{"compound": "hydrogen interstitial (H_i) in low-density amorphous InGaZnO4, density 4.75 g/cc", "system": "in charge state +1, bonded as H–O(In)3 with O–In distances 2.24, 2.25, 2.25 Å, next O 2.0 Å from H", "method": "DFT-r2SCAN", "remark": "a learned potential made the glass; this method's wavenumbers just missed their lab check", "harmonic ν(O-H) [1/cm]": 3529, "d(O–H) [Å]": 0.977, "Q_B(H) [e]": 0.62}